DFT (r2SCAN) gives LiTlF4 in I41/a a mean Bader basin volume (Li) of 3.0 Å³, a mean Bader basin volume (Tl) of 13.6 Å³ and a mean Bader basin volume (F) of 13.5 Å³.
DFT (r2SCAN) predicts that YRh2Zn2 in P4/mbm has a mean Bader charge (Y) of 1.60 e, a mean Bader charge (Rh) of -0.94 e and a mean Bader charge (Zn) of 0.14 e.
DFT (r2SCAN) gives the Sr-Pd-Sn compound Sr4Pd4Sn3 in C2/c, #15 an energy of formation of -0.80 eV/atom.
DFT (r2SCAN) predicts that Rb2KHoF6 (rubidium potassium holmium fluoride) in P21/c, #14 has a bulk modulus of 35 GPa.
DFT (r2SCAN) gives strontium zinc oxysulfide in Cmcm, #63 a mean electron mass of 0.37 m_e.
r2SCAN+U shifted to the HSE06 gap gives MnPa2MoO8 (manganese protactinium molybdenum oxide) in I-4m2, #119 a refractive index at long wavelengths of 2.32, an electronic permittivity of 5.40, a refractive index at 589 nm of 2.40, a birefringence at long wavelengths of 0.013, a birefringence at 589 nm of 0.014 and a Abbe number of 22.
r2SCAN+rVV10 gives SrLa4Y3Se8 in R-3m (remark: metallic, and in good metals electrons carry most of the heat) a bulk over shear modulus of 2.02, a longitudinal sound speed of 4.55 km/s, a transverse sound speed of 2.48 km/s, a mean sound speed of 2.77 km/s, a Debye temperature of 277 K and a minimum lattice thermal conductivity of 0.60 W/(m K).
r2SCAN+rVV10 gives C15H17FN2O5 in P21, #4 an electron mass (along a) of 4.3 m_e and an electron mass (along b) of 16 m_e.
r2SCAN with spin–orbit coupling predicts that SrSnS2 (strontium tin sulfide) in P4/mmm, #123 has a r2SCAN gap with the coupling of 0.00 eV.
DFT (r2SCAN) predicts that V2Co9Pd in P4/mmm has an interband ε2 (0.5 eV) of 95, an interband ε2 (0.75 eV) of 71, an interband ε2 (1 eV) of 54, an interband ε2 (1.25 eV) of 53, an interband ε2 (1.5 eV) of 48 and an interband ε2 (2 eV) of 32.
DFT (r2SCAN) gives the Co-Pd-Pt compound Co2Pd9Pt in P4/mmm, #123 a sizes of spin moments (with spin-orbit coupling, Co) of 2.32 μB, a sizes of spin moments (with spin-orbit coupling, Pt) of 0.24 μB and a net spin moment (with spin-orbit coupling) of 7.50 μB per formula unit.
DFT (r2SCAN) predicts that Ba2Cu4GaGe3 (barium copper gallium germanide) in P-4m2, #115 has a unscreened plasma energy of free electrons of 4.71 eV, a least unscreened plasma energy over polarisations of 3.67 eV, a lowest plasmon of 12.24 eV, a plasmonic quality −ε1/ε2 at 633 nm of 0.57, a sunlight absorbed by an opaque piece of 40 % and a daylight through a 10 nm film of 44 %.